Calculated properties

Q: What does r²SCAN+D3(BJ)-ATM give for the orthorhombic ZnAlNO(100) surface (#29) (11.0 Å film)?
A: The electron affinity is 3.49 eV.

Task: estimate the r2SCAN result for the tetragonal Fr2VOF5(100) surface (#107) (9.5 Å film).
Answer: electron affinity 4.80 eV

Task: estimate the r2SCAN result for the (110) surface plane of cotunnite (PbCl2) (7.2 Å film).
Answer: electron affinity 3.03 eV

Task: estimate the PBEsol result for the (110) surface of BaYAgSe3 (Cmcm) (4.0 Å film).
Answer: electron affinity 3.58 eV

Q: What does r²SCAN+rVV10 give for a two-dimensional crystal of monoclinic ordered Hf0.5Ti0.5Se2 (#12) (2 layers)?
A: The electron affinity is 5.45 eV.

Task: estimate the r2SCAN result for the (11-20) surface of In4P3Sb (R3m) (4.3 Å film).
Answer: electron affinity 3.50 eV

Task: estimate the LDA result for the (11-20) surface of wurtzite MnTe (P63mc) (4.4 Å film) (remark: not the ground state).
Answer: electron affinity 4.54 eV

Q: What does HSE06 give for a (100)-oriented film of RbCaSb (about 11 Å thick, with Sr for the outermost Ca)?
A: The electron affinity is 1.82 eV.